Simulation summary

According to r2SCAN meta-GGA, BaSrCdF6 (space group Imm2) has a lattice constant a of 4.114 Å, a lattice constant b of 5.837 Å, a lattice constant c of 12.14 Å, a density of 5.142 g/cm³ and a mean distance to the nearest neighbour of 2.417 Å.